First-principles data

crystal & theory & remark & result \\
\hline
amorphous 77SiO2-23CaO (mol%) & r2SCAN+rVV10 & a learned potential made the glass & dens. 2.509 g/cc; Young's modulus E 66.6 GPa; average cation coordination number 4.41; average nearest-neighbor bond length 1.859 Å; ΔE_form -3.06 eV per atom \\
a-Ge29Sb23In7Te41 & r2SCAN+rVV10 & a learned potential made the glass & dens. 5.748 g/cc; Young's modulus E 31.2 GPa; average number of nearest neighbors per atom 3.11; average nearest-neighbor bond length 2.767 Å; ΔE_form 0.0181 eV per atom \\
a-As40Te38.4Se21.6 & a learned potential & - & dens. 5.004 g/cc; number density of atoms 31.38 atoms/nm³; average number of nearest neighbors per atom 2.47 \\
amorphous 83.7ZnO-16.3In2O3 (mol%) & r2SCAN+rVV10 & a learned potential made the glass & dens. 6.027 g/cc; Young's modulus E 99.7 GPa; average cation coordination number 4.51; average nearest-neighbor bond length 2.041 Å; ΔE_form -1.61 eV per atom \\
amorphous 11SiO2-89TeO2 (mol%) & r2SCAN+rVV10 & a learned potential made the glass & dens. 5.257 g/cc; Young's modulus E 44.2 GPa; average cation coordination number 4.09; average nearest-neighbor bond length 1.938 Å; ΔE_form -1.28 eV per atom \\
amorphous Al79Hf21 oxynitride with 46% N & r2SCAN+rVV10 & a learned potential made the glass & dens. 4.951 g/cc; Young's modulus E 185 GPa; average cation coordination number 4.51; average nearest-neighbor bond length 1.926 Å; ΔE_form -2.40 eV per atom \\
amorphous 50.3TiO2-35.4HfO2-14.3La2O3 (mol%) & r2SCAN+rVV10 & a learned potential made the glass & dens. 6.348 g/cc; Young's modulus E 113 GPa; average cation coordination number 6.32; average nearest-neighbor bond length 2.172 Å; ΔE_form -3.59 eV per atom \\
amorphous Si72Ca17Al11 oxynitride with 59% N & r2SCAN+rVV10 & a learned potential made the glass & dens. 2.937 g/cc; Young's modulus E 160 GPa; average cation coordination number 4.38; average nearest-neighbor bond length 1.910 Å; ΔE_form -1.92 eV per atom \\
a-As28Sb5Te37Se30 & r2SCAN+rVV10 & a learned potential made the glass & dens. 5.100 g/cc; Young's modulus E 18.0 GPa; average number of nearest neighbors per atom 2.38; average nearest-neighbor bond length 2.594 Å; ΔE_form 0.0302 eV per atom \\
Fe62B26Hf12 amorphous alloy & DFT-r2SCAN & a learned potential made the glass & dens. 8.683 g/cc; average number of nearest neighbors per atom 11.7; average nearest-neighbor bond length 2.503 Å; ΔE_form -0.0578 eV per atom \\
amorphous 95.3SiO2-4.7P2O5 (mol%) & r2SCAN+rVV10 & a learned potential made the glass & dens. 2.259 g/cc; Young's modulus E 66.2 GPa; average cation coordination number 4.01; average nearest-neighbor bond length 1.614 Å; ΔE_form -2.89 eV per atom \\
amorphous 77.3HfO2-9.7Al2O3-9.1SiO2-4Y2O3 (mol%) & r2SCAN+rVV10 & a learned potential made the glass & dens. 7.724 g/cc; Young's modulus E 135 GPa; average cation coordination number 5.91; average nearest-neighbor bond length 2.055 Å; ΔE_form -3.59 eV per atom \\
amorphous In36Al26Ga24Sn14 oxide & r2SCAN+rVV10 & a learned potential made the glass & dens. 5.635 g/cc; Young's modulus E 124 GPa; average cation coordination number 5.15; average nearest-neighbor bond length 2.000 Å; ΔE_form -2.19 eV per atom \\
amorphous 63.9In2O3-21.3ZnO-14.8SnO2 (mol%) & r2SCAN+rVV10 & a learned potential made the glass & dens. 6.780 g/cc; Young's modulus E 112 GPa; average cation coordination number 5.52; average nearest-neighbor bond length 2.139 Å; ΔE_form -1.75 eV per atom \\
amorphous Si28Ge5Se46Te21 & r2SCAN+rVV10 & a learned potential made the glass & dens. 3.739 g/cc; Young's modulus E 13.2 GPa; average number of nearest neighbors per atom 2.66; average nearest-neighbor bond length 2.388 Å; ΔE_form -0.250 eV per atom \\
a-Si0.93Al0.07O0.767N0.799 & r2SCAN+rVV10 & a learned potential made the glass & dens. 2.607 g/cc; Young's modulus E 143 GPa; average cation coordination number 3.97; average nearest-neighbor bond length 1.703 Å; ΔE_form -1.89 eV per atom \\
amorphous Hf68Al32 oxide & r2SCAN+rVV10 & a learned potential made the glass & dens. 7.919 g/cc; Young's modulus E 159 GPa; average cation coordination number 5.91; average nearest-neighbor bond length 2.033 Å; ΔE_form -3.59 eV per atom \\
amorphous 34.2In2O3-40.3ZnO-25.5SiO2 (mol%) & r2SCAN+rVV10 & a learned potential made the glass & dens. 5.706 g/cc; Young's modulus E 92.6 GPa; average cation coordination number 4.90; average nearest-neighbor bond length 2.034 Å; ΔE_form -1.99 eV per atom \\
amorphous 25.4Ga2O3-19.6Al2O3-29SiO2-26.1SnO2 (mol%) & r2SCAN+rVV10 & a learned potential made the glass & dens. 4.398 g/cc; Young's modulus E 118 GPa; average cation coordination number 4.71; average nearest-neighbor bond length 1.862 Å; ΔE_form -2.43 eV per atom \\
amorphous 76.5SiO2-23.5Y2O3 (mol%) & r2SCAN+rVV10 & a learned potential made the glass & dens. 3.533 g/cc; Young's modulus E 82.5 GPa; average cation coordination number 4.95; average nearest-neighbor bond length 1.970 Å; ΔE_form -3.31 eV per atom \\
amorphous Ge25Sb20Se31Te24 & r2SCAN+rVV10 & a learned potential made the glass & dens. 5.281 g/cc; Young's modulus E 23.4 GPa; average number of nearest neighbors per atom 2.76; average nearest-neighbor bond length 2.652 Å; ΔE_form -0.0760 eV per atom \\
a-Si19In17Se64 & r2SCAN+rVV10 & a learned potential made the glass & dens. 4.220 g/cc; Young's modulus E 19.2 GPa; average number of nearest neighbors per atom 2.97; average nearest-neighbor bond length 2.472 Å; ΔE_form -0.465 eV per atom \\
amorphous 39.9In2O3-35HfO2-25.2ZnO (mol%) & r2SCAN+rVV10 & a learned potential made the glass & dens. 7.377 g/cc; Young's modulus E 108 GPa; average cation coordination number 5.51; average nearest-neighbor bond length 2.120 Å; ΔE_form -2.30 eV per atom \\
amorphous Al66Si34 oxide & r2SCAN+rVV10 & a learned potential made the glass & dens. 2.886 g/cc; Young's modulus E 126 GPa; average cation coordination number 4.32; average nearest-neighbor bond length 1.749 Å; ΔE_form -3.09 eV per atom \\
amorphous 38.6ZnO-35.1MgO-17In2O3-9.4HfO2 (mol%) & r2SCAN+rVV10 & a learned potential made the glass & dens. 5.763 g/cc; Young's modulus E 108 GPa; average cation coordination number 4.87; average nearest-neighbor bond length 2.061 Å; ΔE_form -2.19 eV per atom \\
amorphous 80SnO2-20GeO2 (mol%) & r2SCAN+rVV10 & a learned potential made the glass & dens. 6.227 g/cc; Young's modulus E 114 GPa; average cation coordination number 5.63; average nearest-neighbor bond length 2.029 Å; ΔE_form -1.71 eV per atom \\
a-Si0.81Ca0.19O1.385N0.284 & r2SCAN+rVV10 & a learned potential made the glass & dens. 2.627 g/cc; Young's modulus E 88.2 GPa; average cation coordination number 4.39; average nearest-neighbor bond length 1.855 Å; ΔE_form -2.68 eV per atom \\
amorphous Ta64Al36 oxide & r2SCAN+rVV10 & a learned potential made the glass & dens. 6.319 g/cc; Young's modulus E 92.5 GPa; average cation coordination number 5.10; average nearest-neighbor bond length 1.903 Å; ΔE_form -3.07 eV per atom \\
Fe80B15Ti5 amorphous alloy & DFT-r2SCAN & a learned potential made the glass & dens. 7.254 g/cc; average number of nearest neighbors per atom 12.3; average nearest-neighbor bond length 2.520 Å; ΔE_form 0.0261 eV per atom \\
amorphous Si50Y40Li10 oxide & r2SCAN+rVV10 & a learned potential made the glass & dens. 3.605 g/cc; Young's modulus E 83.2 GPa; average cation coordination number 4.91; average nearest-neighbor bond length 2.002 Å; ΔE_form -3.31 eV per atom \\
amorphous La55Ti30Zr10Si5 oxide & r2SCAN+rVV10 & a learned potential made the glass & dens. 5.371 g/cc; Young's modulus E 85.9 GPa; average cation coordination number 6.31; average nearest-neighbor bond length 2.288 Å; ΔE_form -3.62 eV per atom \\
a-Si0.69Ca0.31O0.935N0.503 & r2SCAN+rVV10 & a learned potential made the glass & dens. 2.844 g/cc; Young's modulus E 112 GPa; average cation coordination number 4.66; average nearest-neighbor bond length 1.990 Å; ΔE_form -2.44 eV per atom \\